formula, theory, remark, thermodynamic energy threshold E_thr at 0 K [eV]
SiF2⁻ formation by electron attachment to gas-phase SiOF2 with loss of a neutral oxygen atom, ωB97M-V//ωB97X-D3(BJ), not checked against measurements, 4.89